Simulation summary

| Formula | Space group | System | Method | Remark | Result |
|---|---|---|---|---|---|
| a-InGaZnO (In:Ga:Zn = 3:2:1) | - | O atom (bonded to 4 In; 2.63 Å from the defect) at an O vacancy holding two H (charge 0; as two H on metals; the missing O was bonded to 3 In and 1 Ga; nearest metals In at 2.1 Å, Ga at 2.2 Å, In at 2.4 Å, In at 2.4 Å and Ga at 3.7 Å) | HSE06 on r2SCAN geometries | such values missed their lab check; a learned potential made the glass; the sign means little, as η is near 1 | ¹⁷O quadrupolar coupling constant C_Q 1.97 MHz |
| reaction 5 Ti(N(CH3)2)4(g) + 3/2 Si3H8(g) → Ti5Si3(s) + 20 CH3NCH2(g) + 13 H2(g) + 3/2 SiH4(g) | - | - | ωB97M-V with measured sublimation enthalpies and rev-vdW-DF2's formation energy of the solid | this method missed its lab check | reaction enthalpy at 298 K 19.54 eV |
| NbN | P-6m2 | Be migration by the vacancy mechanism, on N's site, paired with a vacancy of N | RPBE on r2SCAN geometries | the same calculation in r2SCAN missed its lab check | activation energy of diffusion at a fixed vacancy concentration 2.49 eV |
| a-Ga-Zn-O (cation ratio Ga:Zn = 2:1) | - | Ga atom (bonded to 4 O; 3.69 Å from the defect) at an O vacancy holding one H (charge +1; as H on metal; the missing O was bonded to 2 Ga and 1 Zn; nearest metals Ga at 1.7 Å, Zn at 3.0 Å, Ga at 3.0 Å, Ga at 3.2 Å and Ga at 3.5 Å) | DFT-r2SCAN | such values missed their lab check; a learned potential made the glass; includes a lasting rearrangement of the glass | NQCC C_Q for Ga-71 -15.1 MHz; electric field gradient asymmetry parameter 0.50 |
| Nb2N | P-31m | Be on N's site, the lowest of the inequivalent sites | PBEsol on r2SCAN geometries | not checked against measurements | defect formation energy of dissolved Be, chemical potentials set by bulk Be and N₂ 4.29 eV |
| second transition state in the aqueous cleavage of the Si-O bond of Si(OH)3-OC(O)CH3 (a cluster model of deposited SiO2) by OH⁻ | - | 3 further explicit waters, etchant at 1 mol/L, associative path; at this point: Si-O breaks | B3LYP-D4/C-PCM | - | Si(central)–O(leaving) bond length 2.206 Å; absolute value of the imaginary frequency 127 cm-1 |
| the reactant complex of the gas-phase insertion ScBr3 + SiF2 → Sc(SiBrF2)Br2 | - | singlet | PW6B95-D3(BJ)//ωB97X-D3(BJ) | not checked against measurements | H_rel (298 K, separated reactants as zero) -111.0 kJ mol⁻¹ |
| Si₂H₆ on Si-terminated tetragonal MoSi₂(112) with 1.8 C₆H₆ nm⁻² preadsorbed | - | in-plane cell area 1.65 nm² | rev-vdW-DF2 | - | net Bader charge of the adsorbate -0.03 e; ΔWF on adsorption 0.01 eV; wavenumber of the stiffest harmonic adsorbate mode 2152 cm-1 |
| sapphire (alumina) | - | Hg atom occupying an Al lattice site (Hg_Al), overall spin moment 1 μB when the defect charge is -2, 0 μB when it is -3 | DFT-r2SCAN | - | offset ΔQ of the potential energy curve minima for charge states -2 and -3 2.38 amu^½ Å; largest atomic displacement between the -2 and -3 charge states 0.14 Å |
| 2H-molybdenum diselenide | - | Bi atom occupying a Mo lattice site (Bi_Mo) | r2SCAN+rVV10 with HSE06 band edges | spin-orbit coupling matters here, and is left out; a charge may not be stable; this method missed its lab check | (+1/0) defect level above the top of the valence band 0.09 eV; (+1/0) defect level below the bottom of the conduction band 1.30 eV |
| amorphous In-Ga-Zn oxide (In:Ga:Zn = 1:2:1) | - | O atom (bonded to 2 In and 1 Ga; 3.52 Å from the defect) at interstitial H (charge -1; as H on metal; nearest metals Ga at 1.6 Å, Zn at 2.6 Å, Ga at 2.8 Å, Zn at 2.9 Å and In at 3.0 Å) | LAK on r2SCAN geometries | such values missed their lab check; a learned potential made the glass; usually not the lowest form at this charge; includes a lasting rearrangement of the glass | ¹⁷O quadrupolar coupling constant C_Q 4.55 MHz |
| bare monoclinic-phase HfO₂ (-111) substrate | - | Cl atom (in Cl3Zr; bonded to Zr) of the adsorbed product of the step ZrCl4 → ZrCl3* + Cl*, adsorbate coverage of 0.76 per nm² | PBEsol ΔSCF on r2SCAN+rVV10 geometries | not checked against measurements; the product may have lower forms | Cl 2p3/2 binding energy minus that of Cl bonded to Zr in gaseous ZrCl₄ -2.05 eV |
| Al_Ga near the pseudomorphic Al₀.₂₅Ga₀.₇₅N/GaN(0001) heterointerface | - | 1.0 Å into the GaN from interface 1, the Ga face, (0001), of GaN against Al0.25Ga0.75N, at a site bonded to 4 N, Fermi level at the VBM of GaN, against fcc Al and α-Ga | DFT-HSE06 | one site in one model; a hybrid's energy for a metal is a doubtful reference; not checked against measurements | defect formation energy in charge state 0 -1.86 eV |
| zinc blende ZnSe | - | complex formed by a vacancy on the Se sublattice and a Li atom occupying a Zn lattice site (V_Se–Li_Zn), lowest formation energy configuration for each q | DD-r2SCAN | not checked against measurements | lowest principal value of the force dipole tensor at defect charge q = +1, Fermi level at the top of the valence band (positive when it dilates the crystal) 5.7 eV; P_2 (principal elastic dipole components ordered P_1 ≤ P_2 ≤ P_3, positive = expansive), q = +1, E_F = E_VBM 8.1 eV; P_max(q = +1, E_F = E_VBM), largest eigenvalue of the elastic dipole tensor (positive = expansion) 8.1 eV |
| Bi adatom on bare InP(110) | - | - | transition-state theory on rev-vdW-DF2 with r2SCAN+rVV10's prefactor | the same calculation in r2SCAN+rVV10 missed its lab check on barriers | single-path hopping rate in the second most favorable direction at 25 °C 4.8e-06 s⁻¹; single-path hopping rate in the second most favorable direction at 100 °C 0.017 s⁻¹; single-path hopping rate in the second most favorable direction at 250 °C 200 s⁻¹; single-path hopping rate in the second most favorable direction at 400 °C 35000 s⁻¹ |
| wurtzite gallium nitride | No. 186 | complex formed by an In atom occupying a Ga lattice site and a Fe atom occupying a Ga lattice site (In_Ga–Fe_Ga), total magnetization (μB): 5 for q = 0, 4 for q = -1, metastable minimum for q = -1 | HISS | such values missed their lab check | vertical luminescence energy for conduction-band electron capture, initial defect charge 0 0.66 eV; vertical absorption energy for exciting an electron from the defect at charge -1 to the conduction band 1.89 eV; E_em for hole capture at q = -1 (vertical, if radiative) 2.17 eV; vertical photoionisation energy for hole release from charge state 0 3.40 eV |